Calculated properties

MgAl2O4 (space group I41/amd), Mn substituting for Mg, 1 in 4
functional: rSCAN
net spin moment of the cell: 5 μB
largest spin moment on one atom: 4.446 μB

intermetallic BaSrHgSn (space group F4̄3m), neutral Ba-on-Hg antisite defect (BaHg), 32-site supercell
functional: PBEsol
remark: doubtful: the moment doesn't fit the electron count, so bands are partly filled on this k-mesh
net spin moment of the cell: 0.565 μB
largest spin moment on one atom: 0.026 μB

Föppl-structure LiO, Hf at the Li position (HfLi) (site 2 of 2), substituted fraction x = 1/16
functional: r2SCAN
net spin moment of the cell: 3 μB
largest spin moment on one atom: 0.409 μB

Sr3NiPtO6 (space group R-3c), neutral Sr vacancy, 44-atom cell
functional: PBEsol
remark: doubtful: the moment doesn't fit the electron count, so bands are partly filled on this k-mesh
net spin moment of the cell: 9.82 μB
largest spin moment on one atom: 1.641 μB

NiV2O6 (space group Amm2), N substituting for O (2-fold site), 16.7% N
functional: LDA+U
net spin moment of the cell: 3 μB
largest spin moment on one atom: 1.742 μB

ordered Ba₀.₂₅Sr₀.₇₅O (space group Pm3̄m), Br at the O position (BrO) (next to 2 Ba and 4 Sr), substituted fraction x = 1/16
functional: PBEsol
remark: doubtful: the moment doesn't fit the electron count, so bands are partly filled on this k-mesh
net spin moment of the cell: 0.777 μB
largest spin moment on one atom: 0.017 μB

indium gallium aluminum nitride In₂GaAlN₄ (space group P4̄2m), neutral Ga vacancy (VGa), 32-site supercell
functional: TPSS
net spin moment of the cell: 2.999 μB
largest spin moment on one atom: 0.426 μB

BaPdI₄O₁₂ (space group P1), F at the O position (FO) (site 4 of 12), 8.33% F-doped
functional: WC
net spin moment of the cell: 1 μB
largest spin moment on one atom: 0.423 μB

beryllium lanthanum chromium sulfide BeLa₃CrS₇ (space group P6₃), neutral La vacancy (VLa), 24-site supercell
functional: PBEsol
remark: not the ground state; doubtful: the moment doesn't fit the electron count, so bands are partly filled on this k-mesh
net spin moment of the cell: 3.305 μB
largest spin moment on one atom: 2.206 μB

manganese sulfide MnS (space group I4̄m2), P at the S position (PS), substituted fraction x = 1/16
functional: PBEsol
remark: doubtful
net spin moment of the cell: 0.022 μB
largest spin moment on one atom: 3.743 μB

intermetallic Sc₃Co₂Ga (space group P4/mmm), neutral Sc vacancy (VSc) (13-fold site), 24-site supercell
functional: rev-vdW-DF2
remark: doubtful
net spin moment of the cell: 0.156 μB

Al6As5Sb (space group C222), neutral As vacancy (site 2 of 3), 24-atom cell
functional: GAM
remark: doubtful: the moment doesn't fit the electron count, so bands are partly filled on this k-mesh
net spin moment of the cell: 0.778 μB
largest spin moment on one atom: 0.059 μB

Cd₃HgS₂Te₂ (space group R3m), P at the Te position (PTe) (next to 1 Cd and 3 Hg), substituted fraction x = 1/8
functional: r2SCAN
remark: doubtful: the moment doesn't fit the electron count, so bands are partly filled on this k-mesh
net spin moment of the cell: 0.554 μB
largest spin moment on one atom: 0.062 μB

LaSi₂TaO₈ (space group I4̄), Cl at the O position (ClO) (site 2 of 2), substituted fraction x = 1/32
functional: PBEsol
net spin moment of the cell: 1 μB
largest spin moment on one atom: 0.305 μB

potassium tantalum niobium oxide K₃Ta₂NbO₉ (space group Cmmm), neutral O vacancy (VO) (site 2 of 4), 30-site supercell
functional: HLE16
remark: doubtful
net spin moment of the cell: 2 μB

Cu2CoSiO5 (space group C2/m), In substituting for Co, 1 in 4
functional: r²SCAN+rVV10
net spin moment of the cell: 16 μB
largest spin moment on one atom: 2.651 μB

strontium lutetium bismuth oxide Sr₂LuBiO₆ (space group C2/m), Hf at the Lu position (HfLu), substituted fraction x = 1/4
functional: r²SCAN+rVV10
remark: doubtful
net spin moment of the cell: 0.335 μB
largest spin moment on one atom: 0.029 μB

LaY3Sc4O12 (space group Pm), Pb substituting for Sc (site 2 of 2), 1 in 8
functional: r2SCAN
net spin moment of the cell: 1 μB
largest spin moment on one atom: 0.206 μB

wolframite-type ZnWO₄, Lu at the W position (LuW), substituted fraction x = 1/4
functional: PBEsol
net spin moment of the cell: 2.994 μB
largest spin moment on one atom: 0.502 μB

lanthanum yttrium oxide LaY₃O₆ (space group R3), neutral Y vacancy (VY) (site 1 of 3), 30-site supercell
functional: PBEsol
net spin moment of the cell: 3 μB
largest spin moment on one atom: 0.487 μB

hafnium tin platinum sulfide HfSn₂Pt₂S₁₀ (space group P3m1), neutral Cu interstitial defect (Cuᵢ), 45-site supercell
functional: rVV10
remark: doubtful
net spin moment of the cell: 0.292 μB
largest spin moment on one atom: 0.025 μB

ordered WSe₀.₅Te₁.₅ (space group P3̄m1), As at the Se position (AsSe), substituted fraction x = 1/8
functional: rVV10
remark: doubtful: the moment doesn't fit the electron count, so bands are partly filled on this k-mesh
net spin moment of the cell: 0.775 μB
largest spin moment on one atom: 0.106 μB

Mg2IrInO6 (space group R3), neutral Mg vacancy (site 2 of 2), 40-atom cell
functional: vdW-DF-cx
remark: not the ground state; doubtful: the moment doesn't fit the electron count, so bands are partly filled on this k-mesh
net spin moment of the cell: 6.752 μB
largest spin moment on one atom: 1.122 μB

FrAg3S2 (space group P-3m1), P substituting for S, 1 in 12
functional: r²SCAN+D3(BJ)-ATM
net spin moment of the cell: 0.989 μB
largest spin moment on one atom: 0.270 μB